## a-SiO₂ with OH coverage of 4.1 nm⁻², B atom (bonded to 3 Cl, and to O of the surface) of intact adsorbed BCl3, surface coverage 0.69 nm⁻²
r²SCAN+rVV10 results
remark: one small patch, and a learned potential made the glass; the surface is metastable, as it has a lower form
shortest B–Cl bond: 1.81 angstrom
max. B-Cl bond distance: 1.89 angstrom
B–O bond length to the surface: 1.53 angstrom
height h above the top non-H atom of the adsorbate-free slab: 1.3 angstrom

## CoSi₂(111) without adsorbates, its outer trilayer consisting of one Co plane between two Si planes, B atom (bonded to 3 Cl, and to Co of the surface) of intact adsorbed BCl3, surface coverage 0.91 nm⁻²
r²SCAN+rVV10 results
remark: at best metastable, as a reacted form is lower
shortest B–Cl bond: 1.95 angstrom
max. B-Cl bond distance: 1.96 angstrom
B–Co bond length to the surface: 2.01 angstrom
height h above the top non-H atom of the adsorbate-free slab: 1.4 angstrom

## clean Ir(111) surface, B atom (in BCl2; bonded to 2 Cl, and to 2 Ir of the surface) of the adsorbed product of the step BCl3 → BCl2* + Cl*, surface coverage 0.98 nm⁻²
r²SCAN+rVV10 results
remark: the product may have lower forms
shortest B–Cl bond: 1.79 angstrom
max. B-Cl bond distance: 1.93 angstrom
d_min(B_ads–Ir_surf): 2.13 angstrom
largest B(adsorbate)–Ir(surface) bond distance: 2.14 angstrom
height h above the top non-H atom of the adsorbate-free slab: 1.7 angstrom

## clean (010) face of orthorhombic NiSi (Pnma, shortest axis b), B atom (bonded to 3 Cl, and to Si of the surface) of intact adsorbed BCl3, surface coverage 0.89 nm⁻²
r²SCAN+rVV10 results
remark: the thin slab distorts; the surface is metastable, as it has a lower form; at best metastable, as a reacted form is lower
shortest B–Cl bond: 1.79 angstrom
max. B-Cl bond distance: 2.05 angstrom
B–Si bond length to the surface: 2.08 angstrom
height h above the top non-H atom of the adsorbate-free slab: 2.0 angstrom

## bare MgO(100), B atom (bonded to 3 Cl, and to O of the surface) of intact adsorbed BCl3, coverage 0.71 per nm²
r²SCAN+rVV10 results
remark: a bond of the surface opens
shortest B–Cl bond: 1.89 angstrom
max. B-Cl bond distance: 1.92 angstrom
B–O bond length to the surface: 1.42 angstrom
height h above the top non-H atom of the adsorbate-free slab: 1.9 angstrom